r2SCAN gives Ti substituting for Ta in Ta2W3Mo2 in C2/m (1 in 8) a density of states within about 0.4 eV of the Fermi energy of 0.572 states/eV per atom.
HSE06+D3(BJ) gives Br substituting for S (site 4 of 5) in Ga8Te3S5 in P1 (1 in 10) (remark: doubtful) an energy of substitution of 1.4 eV.
r²SCAN+SOC predicts that a (0 0 1)-oriented SiSn surface in #69 (21.9-Å-thick slab passivated with hydrogen) (remark: doubtful: it includes the strain energy of another functional's geometry) has a surface energy referenced to the bulk and molecular H₂ of 0.820 J/m2.
r2SCAN predicts that Ru₂BiO₆ in #162 has a mean atomic volume of 13 Å³/atom.
PET-OMat-S (machine-learned potential) predicts that the point defect Y_Ti in Ti₂Ag in #139 (1/18 substitution) has an energy of substitution of 0.8 eV.
HSE06 predicts that the (10-10) surface of V2ZnN in P63/mmc (5.0 Å film) has a density of states within about 0.2 eV of the Fermi energy of 0.465 states/eV per atom.
SOGGA gives a (112̄0)-oriented Sc₄Ag₂ZnGa surface in #166 (4.7 Å slab) a vacuum work function of 3.7 eV.
PBEsol gives Sc₈Ru₂ZnCu in #139 a density of states within about 0.4 eV of the Fermi energy of 1.074 states/eV per atom, a mixing enthalpy with respect to P4/mmm Sc₄RuZn and P4/mmm Sc₄RuCu of 6.460 meV atom⁻¹ and a frequency of the highest optical mode at Γ in the computed cell of 287.1 cm⁻¹.
r2SCAN predicts that TiCo₂Cu in #123 (remark: doubtful) has a density of states within about 0.4 eV of the Fermi energy of 0.479 states/eV per atom, a spin polarization around the Fermi energy of -61.55 % and a maximum spin magnetic moment on a single atom of 0.892 μ_B.
SCAN predicts that Ca₃AlO in #221 has a density of states within about 0.4 eV of the Fermi energy of 0.524 states/eV per atom.
r2SCAN gives a (101̄1)-oriented Ir₄Ni surface in #166 (4.6 Å slab) a vacuum work function of 5.3 eV.
HSE06 gives In substituting for Ge (site 4 of 12) in SnGe6Si in Cm (1 in 36) a density of states within about 0.4 eV of the Fermi energy of 0.082 states/eV per atom.